First-principles data

orthorhombic Li2MgBr4 (Cmmm, no. 65), I-for-Br substitution (5-fold site), dopant: I, 12.5%
functional: r2SCAN+D4
calculated widest DOS gap near the Fermi level EF: 4.838 eV
calculated energy separation between the highest filled and lowest empty states: 4.838 eV

Mg3BN3 (P4/mmm), Cu substituting for Mg (5-fold site), 1 in 24
functional: GGA-PBEsol
calculated widest DOS gap near the Fermi level EF: 0.431 eV
calculated energy separation between the highest filled and lowest empty states: 0.000 eV

ScPS4 (scandium thiophosphate), Sn-for-Sc substitution in a sheet, 1 out of 6
functional: HSE
calculated widest DOS gap near the Fermi level EF: 1.318 eV
calculated energy separation between the highest filled and lowest empty states: 0.719 eV
total spin moment per cell: 1 Bohr magnetons
largest on-site spin moment: 0.229 Bohr magnetons

orthorhombic Bi3InTe6 (Cmc21, no. 36), Sn-for-Bi substitution (site 1 of 2), 1 out of 12
functional: HSE
calculated widest DOS gap near the Fermi level EF: 0.557 eV
calculated energy separation between the highest filled and lowest empty states: 0.000 eV